DFT results

amorphous SiO2 with 4.1 OH per nm², band of the Si-O stretch of O bonded to Hf and Si (mixed with the Si-O stretch of OH bonded to Si; motion of the slab's own bonds; one mode per cell) at the reacting site before the step O-H* + O-Hf(C5H5)(NMe2)2* → (O)2Hf(C5H5)(NMe2)* + HNMe2 (earlier: HfCp(NMe2)3 binds at O-H and loses NMe2 as HNMe2), 1.5 nm² cell by PBEsol (remark: not checked against measurements; one small patch, and a learned potential made the glass) -> infrared intensity per cell for polarization perpendicular to the surface 62 km/mol
pristine Si(001)(2×1), band of the rock of SiH3 bonded to Sn (2 modes per cell) at the reacting site after the step SiH4(g) → SiH3* + H* (at the two atoms of one dimer (bare Si and bare Sn)), lateral cell size 2.4 nm² by r2SCAN+rVV10 (remark: not checked against measurements; this method's intensities are noisy on Si and Ge, and weak ones by twofold or more; the product may have lower forms) -> infrared intensity per cell for polarization perpendicular to the surface 1.6 km/mol
(0001)-oriented β-Si3N4 with 6.0 NH2 and 6.0 NH surface species per nm², band of the Si-N stretch of NH bonded to Hf and Si (2 modes per cell) at the reacting site after the step N-H* + Hf(NEtMe)4 → N-Hf(NEtMe)3* + HNEtMe, lateral cell size 1.5 nm² by rev-vdW-DF2 (remark: not checked against measurements; the product may have lower forms) -> infrared intensity per cell for polarization perpendicular to the surface 120 km/mol
hydroxylated α-Al2O3(0001), with 15.3 bridging OH per nm², band of the O-H stretch of hydrogen-bonded OH bonded to two Al (one mode per cell) at the reacting site after the step O-H* + SiCl4 → O-SiCl3* + HCl, 1.4 nm² cell by rev-vdW-DF2 (remark: not checked against measurements; the product may have lower forms) -> infrared intensity per cell for polarization perpendicular to the surface 130 km/mol
otherwise H-covered Ge(110), band of the antisymmetric C-H stretch of CH3 bonded to Si (2 modes per cell) at the reacting site after the step SiH3CH3(g) → SiH2CH3* + H* (at two bonded surface atoms (bare Ge and bare Ge)), 1.4 nm² cell by PBEsol (remark: not checked against measurements; the product may have lower forms) -> infrared intensity per cell for polarization perpendicular to the surface 0.8 km/mol
AlN(10-10), with one NH2 on each top Al and one H on each top N, band of the Mo-N stretch of NH bonded to Al and Mo (mixed with the Al-N stretch of NH bonded to Al and Mo; bend of NH bonded to Al and Mo; one mode per cell) at the reacting site after the step N-H* + MoO2Cl2 → N-MoO2Cl* + HCl, 0.9 nm² cell by PBEsol (remark: not checked against measurements; the product may have lower forms; rough, from few k-points) -> IIR per cell (in-plane, x + y) 190 km/mol
pristine m-HfO2(-111) surface, band of the symmetric Si-C stretch of CH3 bonded to Si (one mode per cell) at the reacting site after the step SiMe3(NMe2) → SiMe3* + NMe2*, lateral cell size 1.3 nm² by rev-vdW-DF2 (remark: not checked against measurements; the product may have lower forms) -> infrared intensity per cell for polarization perpendicular to the surface 0.2 km/mol
bare Ru(0001), band of the symmetric C-H stretch of CH3 bonded to O (one mode per cell) at the reacting site before the step OMe* + H* → MeOH (earlier: MeOH dissociates at a bond to H), 1.0 nm² cell by PBEsol (remark: not checked against measurements) -> infrared intensity per cell for polarization perpendicular to the surface 20 km/mol